Computed values

* monoclinic ordered Mg<sub>0.5</sub>Cd<sub>0.5</sub>Se<sub>0.5</sub>Te<sub>0.5</sub> [Cc], (010)-oriented surface, slab thickness = 4.4 Å: LDA (remark: doubtful: it includes the strain energy of another functional's geometry) surface energy σ 0.35 J/m2
* Co2Ag3Al3 [Cm], (010) surface, 4.3 Å film: PET-OMat-S (machine-learned potential) surface energy σ 1.33 J/m2
* rhombohedral MgCu<sub>2</sub>Zn<sub>4</sub> [R-3m], (0001)-oriented surface, slab thickness = 12.4 Å: HSE06 (remark: doubtful: it includes the strain energy of another functional's geometry) surface energy σ 1.10 J/m2
* cubic Pd<sub>2</sub>P [Fm-3m], (111)-oriented surface, slab thickness = 9.8 Å: PET-OMat-S (machine-learned potential) surface energy σ 0.58 J/m2
* tetragonal Rb<sub>4</sub>IrO<sub>4</sub> [I4/m], (100)-oriented surface, slab thickness = 16.3 Å: MACE-MPA-0 (machine-learned potential) (remark: not the ground state) surface energy σ 0.36 J/m2
* trigonal SrMg<sub>2</sub>F<sub>6</sub> [P-31m], (11-20)-oriented surface, slab thickness = 10.5 Å: PBEsol surface energy σ 0.69 J/m2
* Hf6In2S [Fm-3m], (111) surface, 10.5 Å film: PET-OMAD-S+D3(BJ) (machine-learned potential) surface energy σ 2.31 J/m2
* tetragonal CaPd<sub>4</sub>Sn<sub>2</sub> [I4/mcm], (101)-oriented surface, slab thickness = 14.5 Å: LDA (remark: doubtful: it includes the strain energy of another functional's geometry) surface energy σ 1.44 J/m2
* tetragonal MnFe<sub>4</sub>Ni<sub>5</sub> [P4/m], (101)-oriented surface, slab thickness = 8.9 Å: BLYP (remark: doubtful: it includes the strain energy of another functional's geometry) surface energy σ 2.11 J/m2
* BaCuCrTe3 [P21/m], (010) surface, 10.5 Å film: optB88-vdW (remark: doubtful: it includes the strain energy of another functional's geometry) surface energy σ 0.68 J/m2
* orthorhombic Ca<sub>2</sub>Ni [Pnma], (010)-oriented surface, slab thickness = 5.9 Å: r²SCAN surface energy σ 0.69 J/m2
* monoclinic Ca<sub>2</sub>Ta<sub>2</sub>O<sub>7</sub> [C2/m], (110)-oriented surface, slab thickness = 16.3 Å: AM05 (remark: doubtful: it includes the strain energy of another functional's geometry) surface energy σ 0.77 J/m2
* CrSi [P4/nmm], (110) surface, 10.6 Å film: PET-OMat-S (machine-learned potential) surface energy σ 1.79 J/m2
* rhombohedral KCd<sub>2</sub>Zn<sub>2</sub>As<sub>3</sub> [R-3m], (11-20)-oriented surface, slab thickness = 4.2 Å: HSE12 (remark: doubtful: it includes the strain energy of another functional's geometry) surface energy σ 0.40 J/m2
* tetragonal NbRu<sub>3</sub> [I4/mmm], (100)-oriented surface, slab thickness = 3.8 Å: r²SCAN+SOC (remark: doubtful: it includes the strain energy of another functional's geometry) surface energy σ 2.81 J/m2
* tetragonal Ir<sub>2</sub>AuSi<sub>2</sub> [I4/mmm], (101)-oriented surface, slab thickness = 3.5 Å: HSE06 (remark: doubtful: it includes the strain energy of another functional's geometry) surface energy σ 1.83 J/m2